We ran HSE06 on a (100) slab of rubidium calcium chloride (RbCaCl₃) (P4/mbm) (11.1 Å film) and found that its electron affinity is 1.89 eV. When CdHg₄SeTe₄ (010) (Imm2) (9.1 Å film) is calculated with LDA, the electron affinity is 4.49 eV. When a (0001) slab of tin germanide (SnGe) (P6₃/mmc) (21.2 Å film, hydrogen-capped) is calculated with HSE06, the electron affinity is 4.31 eV. We ran HSE06 on double perovskite Ba₂CaTeO₆ (110) (8.9 Å film) and found that its electron affinity is 2.68 eV. When a freestanding sheet of Po₂Bi₂S (R3̄m) (1 layer) is calculated with HSEsol, the electron affinity is 4.27 eV. When a (100) slab of magnesium carbide (MgC₂) (P4₂/mnm) (7.8 Å film) is calculated with HSE06, the electron affinity is 3.48 eV. When Mg₂ZnS₂Se (100) (Cmc2₁) (11.9 Å film) is calculated with HSE06, the electron affinity is 2.79 eV. When the (100) surface of GaAl4Sb5 (I-4m2) (4.4 Å film) is calculated with HSE03, the electron affinity is 3.60 eV. When K₂Mg₂Si₂O₇ (101̄0) (P3̄1m) (4.4 Å film) is calculated with PBEsol, the electron affinity is 1.23 eV. When a (112̄0) slab of gallium aluminum arsenide (Ga₃AlAs₄) (P3m1) (8.0 Å film) is calculated with PBEsol, the electron affinity is 3.92 eV. When HgZn₄S₄Se (100) (Imm2) (3.9 Å film) is calculated with r2SCAN, the electron affinity is 3.57 eV. When a (100) slab of potassium cadmium fluoride (KCd₂F₅) (Immm) (7.0 Å film) is calculated with HSE06, the electron affinity is 2.91 eV. When a (100) slab of copper indium aluminum sulfide (Cu₂InAlS₄) (I4̄2m) (8.1 Å film) is calculated with PBEsol, the electron affinity is 4.16 eV. When a (010) slab of manganese titanium selenide (Mn₂TiSe₄) (Cm) (5.2 Å film) is calculated with r2SCAN, the electron affinity is 5.24 eV. We ran rev-vdW-DF2 on the (001) surface of AgAs2 (P21/c) (15.4 Å film) and found that its electron affinity is 4.65 eV. When a freestanding sheet of In₃Ga₃STe₅ (Cm) (1 layer) is calculated with r²SCAN+D4 (remark: doubtful), the electron affinity is 3.88 eV. When a sheet of Hf3TiSe8 (R-3m) (1 layer) is calculated with vdW-DF3-opt1, the electron affinity is 5.39 eV. When a (010) slab of barium sulfide (BaS₃) (Aea2) (8.6 Å film) is calculated with HSE06, the electron affinity is 2.80 eV. When the (10-10) surface of NiAs-type MgSe (P63/mmc) (10.0 Å film) is calculated with PBEsol, the electron affinity is 4.02 eV. We ran r2SCAN on BaLaNO (100) (Pca2₁) (11.1 Å film) and found that its electron affinity is 1.00 eV. We ran r²SCAN+D3(BJ)-ATM on a freestanding sheet of Bi₄Sb₂S₂Te₇ (remark: doubtful) and found that its electron affinity is 4.52 eV. When the point defect Te_P in a sheet of LiAlP₂S₆ (1 in 8) is calculated with PBEsol, the electron affinity is 5.24 eV. We ran HSE06 on a sheet of WMoS2Te2 (remark: doubtful) and found that its electron affinity is 3.19 eV. When Ag₃BrI₂ (010) (Imm2) (20.2 Å film) is calculated with MVS, the electron affinity is 3.91 eV. We ran HLE17 on a (001) slab of barium molybdenum oxide (BaMoO₄) (P2₁/m) (14.9 Å film) and found that its electron affinity is 3.03 eV. We ran HSE06 on a (101̄0) slab of strontium tin selenide (SrSn₂Se₃) (P3̄m1) (14.8 Å film) and found that its electron affinity is 3.91 eV. We ran r2SCAN on a (11-20) film of V3PO7 (about 8 Å thick (on the ordered crystal's own axes)) and found that its electron affinity is 4.14 eV. We ran r²SCAN+SOC on a freestanding sheet of thallium copper sulfide (TlCuS) (P4/nmm) (2 layers) and found that its electron affinity is 2.81 eV. We ran HSE06 on a (100) slab of magnesium mercury zinc selenide (Mg₂HgZn₂Se₅) (I4̄m2) (8.3 Å film) and found that its electron affinity is 3.84 eV. We ran LAK on the (100) surface of Rb2AgAuH6 (I4/mmm) (11.7 Å film) and found that its electron affinity is 1.98 eV. We ran PBEsol on a (010) slab of cadmium mercury zinc selenide (CdHg₂Zn₂Se₅) (Imm2) (6.3 Å film) and found that its electron affinity is 4.34 eV. We ran mBEEF on BaAg₂SnS₂Se₂ (100) (C2) (8.2 Å film) and found that its electron affinity is 4.00 eV.